Simulation summary

formula	symmetry	system	method	remark	result
amorphous Al2O3 surface bearing 7.2 OH groups per nm²	-	bis(cyclopentadienyl)dihydridomolybdenum adsorbed on a full inhibitor layer of acetylacetone (enol) (bound by Hacac + OH* → C5H7O2* + H2O; 3.6 per nm²), less one molecule per cell,, slab cell with a surface area of 1.11 nm²	HSE06-D3(BJ)//r2SCAN+rVV10	not checked against measurements; one patch of a glass that a learned potential made; the slab has a lower form	molecular adsorption energy (negative if bound) -0.70 eV
Tl-doped SiGe (F-43m, 3.7×10²⁰ cm⁻³, 1.56% of Ge sites substituted)	-	atomically ordered alloy, neutral dopants on a regular lattice, r2SCAN cell of the dopant-free crystal, SOC off	DFT (r2SCAN)	not checked against measurements	Fermi level below the valence band edge (undoped host with as many holes in rigid bands) 0.190 eV; density of states at the Fermi level (undoped host with as many holes in rigid bands) 3e+21 per eV per cm³
the reaction SiHBr2* → SiHBr* + Br* on Si-terminated tetragonal MoSi2(112)	-	-	harmonic transition-state theory on rev-vdW-DF2	this method missed its lab check on barriers; the saddle is mainly another motion than the bond's breaking	log10 of the forward rate constant in s⁻¹ (200 °C) 10.9; log10 of the forward rate constant in s⁻¹ (300 °C) 11.2; log10 of the forward rate constant in s⁻¹ (400 °C) 11.3; log10 of the backward rate constant in s⁻¹ (300 °C, per site at unit coverages) 7.2
As-for-Te substitution in a freestanding 2H-phase MoTe2 monolayer	-	-	rev-vdW-DF2	such values missed their lab check	transition level above valence band (+1/0) -0.28 eV; transition level below conduction band (+1/0) 1.39 eV; transition level relative to the vacuum level (+1/0) -5.36 eV; transition level above valence band (0/-1) 0.33 eV; transition level below conduction band (0/-1) 0.78 eV; transition level relative to the vacuum level (0/-1) -4.75 eV
4H-SiC	P63mc	B on Si's site next to interstitial O, 4H polytype, charge 0, spin 1/2, on the hexagonal site of Si, about C1 symmetry, nucleus: C with 3 Si at 1.82 to 1.86 Å, with the most spin	r2SCAN on HSE06 geometries	-	net spin on the atom (in its Voronoi cell) 0.678 electrons
diamond-cubic Ge	Fd-3m	interstitial N, in the growth that favours it most, with chemical potentials relative to the elements of -1.03 eV for N	r2SCAN with HSE06 band edges	an unsure finite-size correction; a lower state may be missing; not checked against measurements	formation energy with Fermi level at valence band top (charge -1) 4.08 eV; formation energy with Fermi level in mid gap 3.70 eV
perovskite SrTiO3 with 3 Ba for Sr in 4 formula units	-	lowest arrangement found, (001) film at +3% biaxial strain, space group Pmm2, pseudocubic axes a ≤ b	DFT (LDA)	not checked against measurements; for one orientation of the dopants; the cell is polar, so this may be a frozen ferroelectric's response; omits the quantum motion that keeps real SrTiO3 non-polar; includes local shifts around the defects	ionic polarization from formal charges 30.1 μC/cm²
Si	-	Ge–vacancy pair, minimum-energy configuration at every charge state	hybrid DFT (HSE06)	-	lowest principal value of the elastic dipole (positive if it expands the crystal) (charge +1, Fermi level at the valence band top) -11.3 eV; middle principal value of the elastic dipole (positive if it expands the crystal) (charge +1, Fermi level at the valence band top) -4.5 eV; highest principal value of the elastic dipole (positive if it expands the crystal) (charge +1, Fermi level at the valence band top) 1.7 eV
reaction ScCp3(g) + 3/2 [Al(N(CH3)2)3]2(g) → Al3Sc(s) + 9 CH3NCH2(g) + 15/2 C2H2(g) + 9/2 H2(g)	-	-	r2SCAN+rVV10//rev-vdW-DF2	this method missed its lab check, putting depositions too far uphill	electronic reaction energy 35.62 eV; reaction free energy with each gas at 1 bar (200 °C) 18.96 eV; reaction free energy with each gas at 1 bar (300 °C) 15.99 eV; reaction free energy with each gas at 1 bar (400 °C) 13.00 eV
the aqueous conversion of [Fe(C2H2N3)(H2O)5]⁺ (octahedral, quintet, ligand bound by 1 ring N) to [Fe(C2H3N3)(OH)(H2O)3]⁺ (trigonal bipyramidal, quintet, ligand bound by 1 ring N, protonated at ring N)	-	balanced by liquid water; ligand, in any protonation state: 1,2,4-triazole	PBE0-D3(BJ)/SMD//B3LYP-D4 with no outer waters	not checked against measurements	standard Gibbs energy change at 25 °C 11.6 kJ/mol
YAG (Al5Y3O12)	Ia-3d, #230	Ti interstitial defect	r2SCAN with HSE06 band edges	a lower state may be missing; an unsure finite-size correction; such peaks were too low in GaN	emission peak if radiative (electron capture at charge +4) 1.89 eV
bare NiSi(010), in the setting Pnma, whose b is the shortest axis versus amorphous SiO2 with 4.1 OH per nm²	-	initial uptake of HfCl4 after the inhibitor aniline (100 Pa; a layer with a one-molecule gap in each cell wherever it stays), partial pressure of the precursor: 10 Pa	transition-state theory on rev-vdW-DF2//r2SCAN+rVV10 (no better than guessing on published processes)	this method missed its lab check on sticking probabilities; first steps on ideal surfaces, not a film's selectivity; one patch of a glass that a learned potential made; the limits are for a further step that takes 1 s or no time; the slab has a lower form; this approach missed its lab check on selectivity; uptake on NiSi(010) may be too low	lower limit of log10 of the uptake rate on NiSi(010) over that on SiO2 (150 °C) -7.6; lower limit of log10 of the uptake rate on NiSi(010) over that on SiO2 (250 °C) -9.0; lower limit of log10 of the uptake rate on NiSi(010) over that on SiO2 (350 °C) -9.6; upper limit of log10 of the uptake rate on NiSi(010) over that on SiO2 (150 °C) 0.1; upper limit of log10 of the uptake rate on NiSi(010) over that on SiO2 (250 °C) 0.4; upper limit of log10 of the uptake rate on NiSi(010) over that on SiO2 (350 °C) 1.0
amorphous-phase InGaZnO4	-	O atom (bonded to 3 In; 3.11 Å from the defect) (the higher in coupling of 2 such) at an O vacancy holding one H (charge -1; as H on metal; the missing O was bonded to 1 In, 1 Ga and 1 Zn; nearest metals In at 1.5 Å, Ga at 1.6 Å, Ga at 2.6 Å, Ga at 3.5 Å and Ga at 3.6 Å)	LAK on r2SCAN geometries	such values missed their lab check; a learned potential made the glass; the structure isn't a minimum in HSE06; metals trap two of the electrons, and in HSE06 such forms are almost never as stable as charge +1	quadrupole coupling C_Q of ¹⁷O 4.66 MHz
gaseous WCl(NH2)⁺	-	cation of: amidochlorotungsten	ωB97M-V//ωB97X-D3(BJ)	-	ground-state spin multiplicity 4
clean Si(001)-2x1	-	reaction Si2H6(g) → Si2H5* + H* (dissociative adsorption; Si2H5 goes to the Ge atom and H to the Si atom) at neighbouring atoms of two dimers in one row (bare Si and bare Ge), lateral cell area of 2.36 nm²	RPBE//r2SCAN+rVV10	not checked against measurements; a state with two lone dangling bonds may have a lower, spin-polarized form	reaction energy (from the separated reactants to the product) -0.92 eV
AlN	-	Zn-on-Al substitution, minimum-energy configuration at every charge state	hybrid DFT (HSE06)	not checked against measurements	lowest principal value of the elastic dipole (positive if it expands the crystal) (charge 0) 2.5 eV; middle principal value of the elastic dipole (positive if it expands the crystal) (charge 0) 7.3 eV; highest principal value of the elastic dipole (positive if it expands the crystal) (charge 0) 7.3 eV